DFT results

Calculations on ZrF3 adsorbed on Al-terminated D023-ZrAl3(110) with detailed balance with unit sticking on optB88-vdW//rev-vdW-DF2 (remark: the same calculation in rev-vdW-DF2 missed its lab check on binding energies) yield a lg(k_des/s⁻¹) at T = 200 °C of -10.4, a lg(k_des/s⁻¹) at T = 300 °C of -5.5 and a lg(k_des/s⁻¹) at T = 400 °C of -2.1.